{"compound": "perovskite BaZrO3 with 2 Bi for Ba and 1 Ba vacancy in 8 formula units", "system": "lowest arrangement found, stress-free, space group P4mm, pseudocubic axes a ≤ b ≤ c", "method": "PBEsol on r²SCAN+rVV10 geometries", "remark": "not checked against measurements", "average BEC of Zr along a [e]": 5.59, "average Born effective charge of Zr along the b axis [e]": 5.59, "Born effective charge along c averaged over all Zr ions [e]": 6.22, "average BEC of O along a [e]": -2.82, "average Born effective charge of O along the b axis [e]": -2.82, "Born effective charge along c averaged over all O ions [e]": -2.85}